Ba2YTiO6 (space group Fm-3m, cubic) | r2SCAN | unscreened plasma frequency 1.86 eV | √⟨v_F²⟩ 2.12 ×10⁵ m/s | bulk resistivity × electron mean free path 31.1 ×10⁻¹⁶ Ω m² | spin polarization of the current -100 %
Ca2MgNi3Ge4 (space group P-4m2, tetragonal) | r2SCAN | unscreened plasma frequency 4.72 eV | √⟨v_F²⟩ 5.53 ×10⁵ m/s | bulk resistivity × electron mean free path 12.7 ×10⁻¹⁶ Ω m² | ħω_p,min 3.67 eV | ħω_p (max) 5.17 eV | resistivity–mean free path product along the best axis 10.7 ×10⁻¹⁶ Ω m²
Mn2FeSn (space group Imm2, orthorhombic) | r2SCAN | unscreened plasma frequency 2.66 eV | √⟨v_F²⟩ 3.00 ×10⁵ m/s | bulk resistivity × electron mean free path 22.0 ×10⁻¹⁶ Ω m² | ħω_p,min 1.59 eV | ħω_p (max) 3.19 eV | resistivity–mean free path product along the best axis 14.7 ×10⁻¹⁶ Ω m²
AuIn (space group Cmcm) | r2SCAN | unscreened plasma frequency 7.58 eV | √⟨v_F²⟩ 12.7 ×10⁵ m/s | bulk resistivity × electron mean free path 11.2 ×10⁻¹⁶ Ω m² | ħω_p,min 7.07 eV | ħω_p (max) 8.25 eV | resistivity–mean free path product along the best axis 9.68 ×10⁻¹⁶ Ω m²